DFT results

Crystal  Case  Functional  Remark  Infrared intensity (per cell, field normal to the surface) [km/mol]
α-cristobalite SiO2(101) with 4.9 single silanols per nm²  band of the symmetric C-H stretch of CH3 bonded to Si (3 modes per cell) at the reacting site before the step O-SiMe3* + Sn(NMe2)4 → O-Sn(NMe2)3* + SiMe3(NMe2) (earlier: SiMe3(NMe2) binds at O-H and loses NMe2 as HNMe2), 1.6 nm² cell  rev-vdW-DF2  not checked against measurements  2.5
bare Ru(0001) surface  band of the C-H stretch of CH3 bonded to N (the 6th highest in wavenumber of 7 such; 4 modes per cell) at the reacting site after the step Ta(NMe2)5 → Ta(NMe2)4* + NMe2*, 1.0 nm² cell  rev-vdW-DF2  not checked against measurements; the product may have lower forms  0.2